DFT results

[GGA-PBE] PdSb (space group P63/mmc), started as wurtzite: ρ_calc = 7.501 g/cm3, average distance from each atom to its closest neighbor = 2.675 Å, lattice constant a = 4.634 Å, c = 5.434 Å, minimum nearest-neighbour distance for Pd = 2.675 Å [measured: PdSb (sudburyite, P63/mmc): density = 9.37 g/cm³ (directly measured)]